DFT results

1. Ga2AlPAs2 (space group P3m1), neutral Al vacancy, 24-atom cell: r2SCAN+D3(BJ) calculated widest gap near the Fermi level 1.145 eV, calculated gap between filled and empty levels 0.000 eV
2. ThHf3Pd12 intermetallic (space group #164): MACE-MPA-0 (machine-learned potential) transverse speed of sound in a polycrystal 2.402 km/s, elastic Debye temperature 312.5 K
3. stishovite (silicon(IV) oxide) (space group #136), (001) slab, 8.1 Å thick film: PBE mean distance to the nearest neighbour 1.702 Å, distance between the film's outermost nuclei 7.000 Å, shortest distance between two atoms 1.666 Å
4. titanium tin sulfide (TiSn4S10), Cl_S (site 1 of 5) in a sheet, doped with 10% chlorine: PBE calculated widest gap near the Fermi level 0.745 eV, calculated gap between filled and empty levels 0.000 eV